r²SCAN gives H at a vacancy trap on the Ta sublattice of tantalum nitride (Ta5N6) [P6_3/mcm, #193] (the lowest of the inequivalent Ta sites) (remark: not checked against measurements; the real crystal is probably full of vacancies, unlike this ideal one; a site further from the vacancy may bind it more) a common logarithm of the vacancy content per matrix atom that puts half of the H in H–vacancy complexes at 100 °C of -2.8, a common logarithm of the vacancy content per matrix atom that puts half of the H in H–vacancy complexes at 400 °C of -2.1 and a common logarithm of the vacancy content per matrix atom that puts half of the H in H–vacancy complexes at 800 °C of -1.8.